Calculated properties

vdW-DF-cx predicts that TaW2Sn [Ama2] (remark: doubtful: it includes the strain energy of another functional's geometry) has an energy of mixing from W3Sn and Ta3Sn in the Pm-3n structure of -74.34 meV/atom.